Formula, Space group, Case, Functional, Remark, Result
Li4Ca(BO3)2, "Pnnm, orthorhombic", self-localized electron, r2SCAN meta-GGA, -, polaron self-trapping energy 0.70 eV; level position below the CBM 2.94 eV; lattice deformation energy 2.24 eV
Bi6ZnO8(SO4)2, C2, "(20-1) surface, ending in Bi over Bi and O, from the bulk band edges", r2SCAN meta-GGA, -, VBM depth below vacuum 4.55 eV
MgZnTeSe, R3m, "Se on Te's site, in the growth that favours it most", r2SCAN+rVV10 with HSE06 band edges, -, defect formation energy E^f for a mid-gap Fermi level 0.12 eV
MgMoN2, P63/mmc, "O on N's site, in the growth that favours it most", r2SCAN with HSE06 band edges, further charges may be stable, defect formation energy E^f for a mid-gap Fermi level 1.31 eV